{"compound": "Mg2ZnAl3", "space_group": "P6_3/mmc", "method": "r²SCAN", "magnetic moment per atom [μB/atom]": 0.0}
{"compound": "BaAl3Si", "space_group": "I4mm", "method": "r²SCAN", "width of the hyperbolic energy window [eV]": 0.00, "chroma C*": 3, "CIELAB L*": 81, "a*": 0.00, "b* (yellowness/blueness)": -3, "minimum plasma energy over polarizations [eV]": 2.68}
{"compound": "Cu2BeGeTe4", "space_group": "I-42m", "system": "temperature: 300", "method": "HSE", "four-phonon scattering fraction for heat-carrying phonons at 300 K (BTE, HSE06) [%]": 14.5, "Λ at κ_cum/κ_L = 0.5 (HSE06 phonon BTE, 300 K) [nm]": 183.3}
{"compound": "Si2BP", "space_group": "Pna21", "system": "(320) surface", "method": "r²SCAN", "remark": "may be polar", "γ_surf [J m⁻²]": 1.6}